Calculated properties

HfZrTiS3Se3 (space group No. 8) by vdW-DF2 (remark: doubtful: it includes the strain energy of another functional's geometry) -> energy of mixing from HfZr2S3Se3 and HfTi2S3Se3 in the Cm structure 5.295 meV/atom